First-principles data

ordered Sb2Se0.5S2.5, 2D slab; HSEsol (remark: doubtful); VBM depth below vacuum: 6.55 eV
quartz (silica) [P3_221], (0001)-oriented surface, 5.5 Å film; PW91; VBM depth below vacuum: 8.31 eV [measured: SiO2 (amorphous): ionisation energy 9.4 eV]
trigonal ordered Ga0.5Al0.5N [P3m1], (11-20)-oriented surface, 6.3 Å film; HSE06@PBE; VBM depth below vacuum: 6.75 eV
orthorhombic PbSnO2 [Pmm2], 2D slab, 2 layers; rVV10 (remark: doubtful); VBM depth below vacuum: 4.60 eV
wurtzite cadmium telluride, (11-20)-oriented surface, 9.2 Å film; HSE03; VBM depth below vacuum: 5.78 eV [measured: CdTe (F-43m): ionisation energy 5.9 eV (photoemission threshold)]
wurtzite ZnS [P63mc], (11-20) surface, 5.8 Å film; DFT-PBE; VBM depth below vacuum: 6.24 eV [measured: ZnS (phase not stated): ionisation energy 7.6 eV]
tetragonal ordered Sc0.5Al0.5N [P4/mmm], (110)-oriented surface, 8.6 Å film; DFT-PBEsol; VBM depth below vacuum: 3.67 eV
Al4PAs2Sb, (11-20) film, about 8 Å thick (on the ordered crystal's own axes), with N for the outermost Sb; DFT-PBE; VBM depth below vacuum: 5.18 eV